Simulation summary

Formula; Symmetry; Method; Energy separation between the two highest valence bands [eV]
gold phosphide Au₂P₇; No. 12; r2SCAN; 0.39
C₁₈H₂₄N₄O₈S₂; No. 2; r²SCAN+rVV10; 0.28
strontium titanium nitride Sr₇TiN₆; No. 60; r2SCAN; 0.00
GeMgO₆W; No. 163; r2SCAN; 0.00